{"compound": "α-cristobalite SiO2(101) surface with 4.9 single silanol groups per nm²", "system": "O atom (in C6H20HfN3O3Zr; bonded to Zr and Hf) of the adsorbed product of the step Zr-O-H* + Hf(NMe2)4 → Zr-O-Hf(NMe2)3* + HNMe2 (earlier: ZrCl4 binds at O-H and loses Cl as HCl, then H2O replaces the grafted group's Cl with OH, releasing HCl (three times)), surface coverage 0.61 nm⁻²", "method": "r2SCAN+rVV10", "remark": "the product may have lower forms", "bond length O-Zr [Å]": 1.92, "bond length O-Hf [Å]": 2.02, "height above the adsorbate-free surface's top heavy atom [Å]": 1.9}
{"compound": "Σ5 (210)[001] symmetric tilt coincidence-site-lattice boundary in CsCl-type NiAl with S occupying the Al site", "system": "solute on the Al site 3.5 Å away from the interface plane, boundary area of 0.73 nm² per solute atom", "method": "r2SCAN", "remark": "not checked against measurements", "segregation energy from a substitutional site in bulk NiAl (negative if bound) [eV]": -0.24}
{"compound": "InGaZnO4", "space_group": "P2/m", "system": "complex of Al replacing Ga and Si replacing Ga (AlGa–SiGa), Ga and Zn ordered in rows, charge +1, C1 but nearly Cs symmetry, local vibrational mode: the 5th highest of 6", "method": "r2SCAN", "remark": "its lab check passed, but had no case like this", "harmonic wavenumber [cm-1]": 789, "harmonic wavenumber (³⁰Si in place of ²⁸Si at the defect's Si) [cm-1]": 785, "harmonic wavenumber (¹⁸O in place of ¹⁶O at an O 1.74 Å from the defect's Al) [cm-1]": 765}
{"compound": "gas-phase reaction IrCp(C2H4)(CO) → IrCp(C2H4) + CO", "method": "CCSD(T)//PBE0-D3(BJ)", "remark": "not checked against measurements", "bond dissociation enthalpy at 298 K [kJ/mol]": 245.8}
{"compound": "monoclinic HfO2", "space_group": "P21/c", "system": "interstitial B (B_i), total magnetic moment 0 μB for q = -1 and 1 μB for q = -2", "method": "DD-r2SCAN", "remark": "a lower electronic state was found; one charge is never the lowest (negative U); such values missed their lab check", "relaxation energy (charge -1, from the geometry of charge -2) [eV]": 1.59, "Huang Rhys factor (charge -1, from the geometry of charge -2)": 46, "effective phonon energy (charge -1, along the -1/-2 configuration coordinate) [meV]": 31, "effective phonon energy (charge -2, along the -1/-2 configuration coordinate) [meV]": 34}
{"compound": "Si(100)-(2×1), with one H on each dimer atom", "system": "band of the symmetric Mo-O stretch of O bonded to Mo (one mode per cell) at the reacting site after the step Si-H* + MoO2Cl2 → Si-MoO2Cl* + HCl, 1.2 nm² cell", "method": "rev-vdW-DF2", "remark": "the product may have lower forms", "mean length of the stretching bonds [Å]": 1.698}
{"compound": "the reaction CH3C(O)O* + O* → CH2C(O)O* + OH* on Ru(10-11)", "method": "r2SCAN+rVV10//rev-vdW-DF2", "remark": "not checked against measurements", "reaction energy (each species adsorbed separately) [eV]": 0.27}
{"compound": "electron attachment to an isolated AlF(OH)2 molecule with dissociation into neutral AlF(OH) and the OH⁻ anion", "method": "CCSD(T)//ωB97X-D3(BJ)", "remark": "not checked against measurements", "thermochemical threshold energy at 0 K [eV]": 3.75}
{"compound": "bare Cu(111)", "system": "ordered monolayer of the alcohol C4H10O (R-OH → RO* + ½ H2, R = butyl), 5.21 molecules per nm², 2 per cell", "method": "rev-vdW-DF2", "remark": "this kind of calculation missed its lab check", "monolayer thickness (from the uncoated surface's top atom to the molecules', not counting H) [Å]": 5.9}
{"compound": "dissociative electron capture by Si(NCO) in the gas phase to form Si⁻ and NCO", "method": "PBE0-D3(BJ)//ωB97X-D3(BJ)", "remark": "not checked against measurements", "thermochemical threshold energy at 0 K [eV]": 3.26}
{"compound": "Si0.5Ge0.5(100)-(2×1), with one H on each dimer atom", "system": "Hf atom (in Cl3Hf; bonded to 3 Cl, and to Si of the surface) of the adsorbed product of the step Si-H* + HfCl4 → Si-HfCl3* + HCl, coverage 0.82 per nm²", "method": "r2SCAN on r2SCAN+rVV10 geometries", "remark": "one random arrangement of the alloy; the product may have lower forms; less sure, as electrons probably drifted into a level that the hole pulls down", "Bader charge of Hf (with the core hole, counting its charge) [e]": 1.81, "adsorbate's gain of Bader electrons with the core hole (which overstates the charge transfer)": 0.77}
{"compound": "amorphous In2O3 (a-In2O3)", "system": "In atom (bonded to 5 O at 2.06 to 2.33 Å), defect-free, melt-quenched sample 1", "method": "r2SCAN with semicore states", "remark": "such values missed their lab check, which had only other elements; a learned potential made the glass", "quadrupole coupling C_Q of ¹¹⁵In [MHz]": 105}